Calculated properties

crystal	symmetry	theory	result
CuOsF₆ (copper osmium fluoride)	P1̄	r2SCAN+U	Bader volume averaged over Cu sites 9.4 Å^3; Bader volume averaged over Os sites 11.5 Å^3; Bader volume averaged over F sites 13.3 Å^3
buetschliite-type K₂Mn(SeO₃)₂	-	r2SCAN+U	Bader volume averaged over K sites 18.6 Å^3; Bader volume averaged over Mn sites 10.2 Å^3; Bader volume averaged over Se sites 14.5 Å^3; Bader volume averaged over O sites 15.6 Å^3
intermetallic CrMnGa	I4mm	r²SCAN	Bader volume averaged over Cr sites 12.8 Å^3; Bader volume averaged over Mn sites 13.5 Å^3; Bader volume averaged over Ga sites 16.6 Å^3
Tl₃ErSb₂S₆	C2/m	r2SCAN+rVV10	Bader volume averaged over Tl sites 29.1 Å^3; Bader volume averaged over Er sites 15.0 Å^3; Bader volume averaged over Sb sites 20.0 Å^3; Bader volume averaged over S sites 27.1 Å^3
intermetallic Ca₅Au₆Ga₄	Cm	r²SCAN	Bader volume averaged over Ca sites 13.8 Å^3; Bader volume averaged over Au sites 28.9 Å^3; Bader volume averaged over Ga sites 20.2 Å^3
2H-chromium disulfide	-	r2SCAN+rVV10	Bader volume averaged over Cr sites 8.8 Å^3; Bader volume averaged over S sites 21.0 Å^3
La₆Bi₂AsTe₃	C2/m	r2SCAN+rVV10	Bader volume averaged over La sites 24.7 Å^3; Bader volume averaged over Bi sites 45.0 Å^3; Bader volume averaged over As sites 37.5 Å^3; Bader volume averaged over Te sites 43.8 Å^3
intermetallic BaLaNi₂	Amm2	r²SCAN	Bader volume averaged over Ba sites 31.9 Å^3; Bader volume averaged over La sites 29.2 Å^3; Bader volume averaged over Ni sites 24.3 Å^3
intermetallic Ca₂Co₁₇	R3̄m	r²SCAN	Bader volume averaged over Ca sites 12.1 Å^3; Bader volume averaged over Co sites 12.8 Å^3
K₂MgPd₂O₆ (potassium magnesium palladium oxide)	C2/m	r²SCAN	Bader volume averaged over K sites 17.9 Å^3; Bader volume averaged over Mg sites 4.6 Å^3; Bader volume averaged over Pd sites 11.3 Å^3; Bader volume averaged over O sites 13.7 Å^3
ordered Cs₀.₂₅Rb₀.₇₅I	Cmmm	r2SCAN+rVV10	Bader volume averaged over Cs sites 41.2 Å^3; Bader volume averaged over Rb sites 31.3 Å^3; Bader volume averaged over I sites 64.5 Å^3
Sc₄BiSb₂Se	P2/m	r²SCAN	Bader volume averaged over Sc sites 12.3 Å^3; Bader volume averaged over Bi sites 39.0 Å^3; Bader volume averaged over Sb sites 38.2 Å^3; Bader volume averaged over Se sites 32.8 Å^3